Calculated properties

We ran VASP (PBEsol) on MoS₂:Nb ([Nb] = 10^19.5 cm⁻³, growth temperature 900 °C, anion share 1) and found that its log10 of the hole concentration in cm⁻³ is 19.04, its acceptor depth is 0.0980 eV and its solute supersaturation Δμ is -0.742 eV.
We ran VASP (PBEsol with hybrid band edges) on Ga-doped Si with a doping level of 10^17.1 cm⁻³ and a growth temperature of 1200 °C and found that its log10 of the hole concentration in cm⁻³ is 17.07, its acceptor depth is 0.0431 eV and its solute supersaturation Δμ is -1.11 eV.
When hexagonal 4H-SiC with Al at a doping level of 10^20.7 cm⁻³ (growth conditions: 2200 °C, anion share 0.7) is calculated with VASP (PBEsol with hybrid band edges), the log10 of the hole concentration in cm⁻³ is 18.22, the acceptor depth is 0.354 eV, the log10 of the compensating charge concentration in cm⁻³ is 19.37 and the solute supersaturation Δμ is 0.305 eV.
We ran VASP (PBEsol) on ZnTe doped to 10^16 cm⁻³ with sodium, grown at 850 °C in 10^−1 bar of hydrogen with the anion chemical potential a fraction 1 of the way from the anion-poor to the anion-rich limit, and subsequently annealed at 500 °C and found that its log10 of the hole concentration in cm⁻³ is 19.19, its acceptor depth is 0.0447 eV and its log10 of the compensating charge concentration in cm⁻³ is 14.29.
When SnS, doped with 10^20.2 cm⁻³ Na, grown at 700 °C with anion share 0.45 is calculated with VASP (PBEsol with hybrid band edges), the log10 of the hole concentration in cm⁻³ is 20.20, the acceptor depth is 0.00140 eV, the log10 of the compensating charge concentration in cm⁻³ is 17.77, the log₁₀(solubility/cm⁻³) is 20.41 and the solute supersaturation Δμ is -0.101 eV.
We ran VASP (PBEsol with hybrid band edges) on GaAs, doped with 10^20 cm⁻³ Zn, grown at 500 °C with anion share 0.6 and found that its log10 of the hole concentration in cm⁻³ is 19.73, its acceptor depth is 0.0223 eV, its log10 of the compensating charge concentration in cm⁻³ is 19.23 and its solute supersaturation Δμ is 0.151 eV.
We ran our DFT code (r²SCAN) on MgTe:Na ([Na] = 10^17.65 cm⁻³, growth temperature 325 °C, anion share 1) and found that its log10 of the hole concentration in cm⁻³ is 15.74, its log₁₀(solubility/cm⁻³) is 16.09 and its solute supersaturation Δμ is 0.131 eV.
We ran HSE (33% exact exchange) defect energies in mass action on AlSb doped to 10^18.9 cm⁻³ with zinc and grown at 525 °C in 10^−2.5 bar of hydrogen with the anion chemical potential a fraction 0.5 of the way from the anion-poor to the anion-rich limit and found that its log10 of the hole concentration in cm⁻³ is 18.90, its log10 of the compensating charge concentration in cm⁻³ is 13.86, its log₁₀(solubility/cm⁻³) is 19.44 and its solute supersaturation Δμ is -0.177 eV.